DFT results

| Formula | System | Method | Remark | Ba segregation energy with respect to the film middle (negative = segregation favored) [eV per Ba] |
|---|---|---|---|---|
| slab model of the tetragonal Hf0.5Zr0.5O2 (101) surface (P42/nmc, free-standing, 6 cation layers) | hkl referred to a 3.6×3.6×5.2 Å cell, Hf/Zr alternating planes, clean surfaces, 1 Ba substituting Hf and 1 O vacancy per 45 Å², dopants in cation layer 2 | one-shot HSE06 on r2SCAN+rVV10 orbitals and geometries | the same calculation in r2SCAN+rVV10 missed its lab check; the doped film is only metastable; includes the doped film's leaving its phase with the dopants in the middle | 0.014 |